| formula | functional | r(In–I) for the bond formed in the first product [Å] | Mayer bond order of the new In-I bond in the first product | q_In (Hirshfeld, product 1) [e] | distance between the newly bonded H and F atoms in the second product [Å] | Mayer bond order of the second product's new hydrogen–fluorine bond |
|---|---|---|---|---|---|---|
| gas-phase proton-transfer reaction InF3 + HI → InF2I + HF | ωB97X-D3(BJ) | 2.56 | 1.17 | 0.76 | 0.93 | 0.97 |